- Pd on Ta's site in amorphous Ta2N, mean over sites: r2SCAN meta-GGA (remark: not checked against measurements; a learned potential made the glass; only 2 sites gave a value; sites were chosen for an easy hop of the host's atom) barrier to jump into a neighbouring Ta vacancy 0.25 eV
- Rh at an Ta site in a-TaN, mean across local environments, one per site: PBEsol on r²SCAN geometries (remark: not checked against measurements; a learned potential made the glass; sites were chosen for an easy hop of the host's atom) barrier to jump into a neighbouring Ta vacancy 0.34 eV
- Si at an Ta site in a-Ta2N, mean across local environments, one per site: RPBE on r²SCAN geometries (remark: not checked against measurements; a learned potential made the glass; some hops don't start from their lowest state; sites were chosen for an easy hop of the host's atom) barrier to jump into a neighbouring Ta vacancy 0.23 eV
- Mg on Ta's site in amorphous Ta2N, mean over sites: r2SCAN meta-GGA (remark: not checked against measurements; a learned potential made the glass; only 2 sites gave a value; sites were chosen for an easy hop of the host's atom) barrier to jump into a neighbouring Ta vacancy 0.49 eV, ΔEa vs Ta self-diffusion, vacancy hop (barrier difference − binding) -0.53 eV
- Mo at an Ta site in a-Ta4N, mean across local environments, one per site: r2SCAN meta-GGA (remark: not checked against measurements; a learned potential made the glass; sites were chosen for an easy hop of the host's atom) barrier to jump into a neighbouring Ta vacancy 1.08 eV
- Sn at an Ta site in a-Ta50N32O18, mean across local environments, one per site: r2SCAN meta-GGA (remark: not checked against measurements; a learned potential made the glass; only 2 sites gave a value; sites were chosen for an easy hop of the host's atom) barrier to jump into a neighbouring Ta vacancy 0.97 eV, ΔEa vs Ta self-diffusion, vacancy hop (barrier difference − binding) -0.92 eV
- Cu on Ta's site in amorphous Ta39Al14N47, mean over sites: RPBE on r²SCAN geometries (remark: not checked against measurements; a learned potential made the glass; sites were chosen for an easy hop of the host's atom) barrier to jump into a neighbouring Ta vacancy 0.35 eV
- V at an Ta site in a-Ta4N5, mean across local environments, one per site: PBEsol on r²SCAN geometries (remark: not checked against measurements; a learned potential made the glass; sites were chosen for an easy hop of the host's atom) barrier to jump into a neighbouring Ta vacancy 0.76 eV
- Pt at an Ta site in a-Ta50Si20N30, mean across local environments, one per site: r2SCAN meta-GGA (remark: not checked against measurements; a learned potential made the glass; sites were chosen for an easy hop of the host's atom) barrier to jump into a neighbouring Ta vacancy 0.78 eV
- Cu on Ta's site in amorphous Ta36Si14N50, mean over sites: RPBE on r²SCAN geometries (remark: not checked against measurements; a learned potential made the glass; some hops don't start from their lowest state; the glass settled further at some sites; only 1 site gave a value; sites were chosen for an easy hop of the host's atom) barrier to jump into a neighbouring Ta vacancy 0.08 eV
- Pt at an Ta site in a-Ta36Si14N50, mean across local environments, one per site: PBEsol on r²SCAN geometries (remark: not checked against measurements; a learned potential made the glass; the glass settled further at some sites; only 1 site gave a value; sites were chosen for an easy hop of the host's atom) barrier to jump into a neighbouring Ta vacancy 1.44 eV
- Sn at an Ta site in a-TaN, mean across local environments, one per site: PBEsol on r²SCAN geometries (remark: not checked against measurements; a learned potential made the glass; some hops don't start from their lowest state; only 2 sites gave a value; sites were chosen for an easy hop of the host's atom) barrier to jump into a neighbouring Ta vacancy 1.39 eV